{"compound": "Sc6NiGa3", "space_group": "P2_1/m, No. 11", "method": "DFT-r2SCAN", "volume [Å^3/atom]": 19.5}
{"compound": "Pd5Al2", "space_group": "Ibam, No. 72", "method": "DFT-r2SCAN", "volume [Å^3/atom]": 14.7}
{"compound": "La2Ir2Cu", "space_group": "Immm, No. 71", "method": "DFT-r2SCAN", "volume [Å^3/atom]": 21.4}
{"compound": "Li5Co3O8", "space_group": "C2/m, No. 12", "method": "r2SCAN+U", "volume [Å^3/atom]": 7.9}